| formula | space group | system | method | remark | ²⁷Al isotropic hyperfine coupling constant [MHz] | ²⁷Al dipolar hyperfine coupling b (A$_∥$ = a$_{iso}$ + 2b) [MHz] |
|---|---|---|---|---|---|---|
| alpha-Al$_2$O$_3$ | R$\bar{3}$c | Si–vacancy defect pair (SiAl–VO), charge -2, spin 1/2, about C1 symmetry, nucleus: Al with 5 O at 1.88 to 2.06 Å, 2.29 Å from the atom with the most spin | DFT-HSE06 | the isotropic part lacks core polarization | 23.1 | 3.71 |
| AlN | - | Cl-for-N substitution (ClN), charge -1, spin 1/2, about Cs symmetry, nucleus: Al with 4 N at 1.83 to 1.90 Å, 5.22 Å from the atom with the most spin, mean of 4 alike | r²SCAN on HSE06 geometries | the isotropic part lacks core polarization | 19.7 | 1.00 |